First-principles data

Q: What does r2SCAN give for ThCr2Si2-type ScCo2Si2?
A: The mass per unit volume is 5.43 g/cm3, the energy above the convex hull of competing phases is -58 meV atom⁻¹, the energy of cohesion is 5.27 eV per atom and the DOS at the Fermi level is 0.42 per eV per atom.

As measured, Mo1 Ni1 P1 (P-62m) has a density of 8.26 g/cm³ (ordered Fe2P (C22) type, measured density).
Q: What does r2SCAN give for Mo1 Ni1 P1 (P-62m, #189)?
A: The mass per unit volume is 8.47 g/cm3, the energy above the convex hull of competing phases is -43 meV atom⁻¹, the energy of cohesion is 5.14 eV per atom and the DOS at the Fermi level is 0.79 per eV per atom.

Q: What does r2SCAN give for Sr2Zn3 (Cmcm)?
A: The mass per unit volume is 4.45 g/cm3, the energy above the convex hull of competing phases is 2 meV atom⁻¹, the energy of cohesion is 1.83 eV per atom and the DOS at the Fermi level is 0.81 per eV per atom.

Q: What does PBEsol give for TaNiAs (Pnma)?
A: The mass per unit volume is 12.60 g/cm3, the energy above the convex hull of competing phases is 11 meV atom⁻¹ and the DOS at the Fermi level is 0.13 per eV per atom.

As measured, Ba4Ga4SnSe12 (P-421c) has a density of 5.221 g/cm³ (tetragonal, calculated from X-ray cell).
Q: What does r2SCAN+rVV10 give for Ba4Ga4SnSe12 (P-421c)?
A: The mass per unit volume is 5.20 g/cm3, the energy above the convex hull of competing phases is -6 meV atom⁻¹ and the energy of cohesion is 4.11 eV per atom.

Task: estimate the r2SCAN result for Ti6Ni16Si7 G-phase.
Answer: mass per unit volume 6.94 g/cm3, energy above the convex hull of competing phases -72 meV atom⁻¹, energy of cohesion 5.39 eV per atom and DOS at the Fermi level 0.58 per eV per atom

Q: What does r2SCAN+rVV10 give for C2 O4 Pb1 (P-1, #2)?
A: The mass per unit volume is 5.47 g/cm3, the energy above the convex hull of competing phases is 70 meV atom⁻¹ and the energy of cohesion is 5.59 eV per atom.

Task: estimate the r2SCAN result for Ge2 Mn1 Ni3 (P6_3/mmc, #194).
Answer: mass per unit volume 8.41 g/cm3, energy above the convex hull of competing phases 29 meV atom⁻¹, energy of cohesion 4.43 eV per atom and DOS at the Fermi level 0.56 per eV per atom

Task: estimate the r2SCAN+U result for Cr1 O6 Ti2 (P-1, #2).
Answer: mass per unit volume 4.21 g/cm3 and energy above the convex hull of competing phases 76 meV atom⁻¹

Experiment gives GeSb4Te7 (P-3m1) a density of 6.503 g/cm³ (trigonal, calculated from lattice parameters).
Task: estimate the r2SCAN+D4 result for hexagonal GeSb4Te7 (P-3m1, #164).
Answer: mass per unit volume 6.30 g/cm3 and energy above the convex hull of competing phases 4 meV atom⁻¹

Task: estimate the r2SCAN result for C4 Ga1 Ti6 (Cmcm, #63).
Answer: mass per unit volume 5.11 g/cm3, energy above the convex hull of competing phases 16 meV atom⁻¹, energy of cohesion 6.48 eV per atom and DOS at the Fermi level 0.41 per eV per atom

Task: estimate the r2SCAN+rVV10 result for Ag1 Al1 Hg2 Te4 (I-42m, #121).
Answer: mass per unit volume 6.70 g/cm3, energy above the convex hull of competing phases 2 meV atom⁻¹ and energy of cohesion 2.58 eV per atom

Q: What does r2SCAN+rVV10 give for Al2 Si1 Te1 (P-4m2, #115)?
A: The mass per unit volume is 3.32 g/cm3, the energy above the convex hull of competing phases is 49 meV atom⁻¹ and the energy of cohesion is 3.87 eV per atom.

Task: estimate the r2SCAN result for Ba1 O6 Sr1 W1 Zn1 (I-4, #82).
Answer: mass per unit volume 7.28 g/cm3 and energy of cohesion 5.71 eV per atom

Task: estimate the r2SCAN+rVV10 result for BiZrO4 (P-1).
Answer: mass per unit volume 7.73 g/cm3, energy above the convex hull of competing phases 45 meV atom⁻¹ and energy of cohesion 5.76 eV per atom

Q: What does r2SCAN give for F3 K1 O4 Te1 W1 (P2_1/c, #14) (treated as non-magnetic)?
A: The mass per unit volume is 5.12 g/cm3 and the energy of cohesion is 4.77 eV per atom.